Computed values

1. ordered W$_{0.5}$Mo$_{0.5}$Al$_5$ [P312], neutral vacant Al site (site 1 of 5), supercell of 36 atoms: BEEF-vdW (remark: doubtful: the average over energy may be far from the value at the Fermi level itself, and can even change the other way) density of states within about 0.4 eV of the Fermi level 0.326 states/eV per atom
2. Nb3Ir [Pm-3n], Ga substituting for Ir, 6.25% Ga: r2SCAN density of states within about 0.4 eV of the Fermi level 0.673 states/eV per atom
3. AlPdPt [Pnma]: SG4 density of states within about 0.4 eV of the Fermi level 0.344 states/eV per atom
4. Cu$_2$Pd$_5$Sb [Fmmm], Cu-site Zn, site fraction 1/8: PBEsol density of states within about 0.4 eV of the Fermi level 0.508 states/eV per atom
5. A15 AuV$_3$, Au-site Ti, site fraction 1/8: r2SCAN+SOC density of states within about 0.4 eV of the Fermi level 1.222 states/eV per atom
6. Mo$_2$TaTi [P4/mmm], Ta-site Hf, site fraction 1/8: r2SCAN density of states within about 0.4 eV of the Fermi level 1.218 states/eV per atom
7. Al$_3$RuHf$_2$ [P6$_3$/mmc]: PBEsol density of states within about 0.4 eV of the Fermi level 0.759 states/eV per atom, shear modulus (Hill average) 93.40 GPa, Young's modulus (Hill average) 233.1 GPa, elastic constant C11 258.7 GPa, elastic constant C12 98.27 GPa, elastic constant C13 96.30 GPa
8. NbSc$_2$Ba$_3$O$_9$ [P$\bar{3}$m1]: HSE06 density of states within about 0.4 eV of the Fermi level 0.429 states/eV per atom